{"formula": "Rb2CuAuI2Br4", "sg": "Fmmm", "xc": "PBE0", "remark": "doubtful: it includes the strain energy of another functional's geometry", "E_mix (ref. Rb2CuAuI6 and Rb2CuAuBr6, both I4/mmm) [meV/atom]": -1.173}
{"formula": "Rb2CuAuIBr5", "sg": "Fmm2", "xc": "PBE0", "remark": "doubtful: it includes the strain energy of another functional's geometry", "E_mix (ref. Rb2CuAuI6 and Rb2CuAuBr6, both I4/mmm) [meV/atom]": -0.699}
{"formula": "Rb2CuAuI4Br2", "sg": "Fmmm", "xc": "PBE0", "remark": "doubtful: it includes the strain energy of another functional's geometry", "E_mix (ref. Rb2CuAuI6 and Rb2CuAuBr6, both I4/mmm) [meV/atom]": 7.145}